Computed values

Calculations on the reaction in which H2O2 in water oxidizes the zinc–sulfur bond of the ZnS model cluster Zn(OH)(H2O)2-SH (3 further explicit waters, etchant at 1 mol/L, multistep oxidation) with ωB97M-V/C-PCM//B3LYP-D4 (remark: this method missed its lab check; probably too high, as this functional overestimates saddles with a long O-O bond; the metal has fewer neighbors than in many solids, so may react far more easily than its film; the metal may hold too few waters; ωB97M-V's barriers on metals are below measured ones) yield a free energy of activation ΔG_act (25 °C, max. rise from reactants or any prior minimum) of 133.1 kJ mol⁻¹ and a log10 of the pseudo-first-order Eyring rate constant per bond in s⁻¹ at 25 °C and 1 mol/L etchant of -10.5.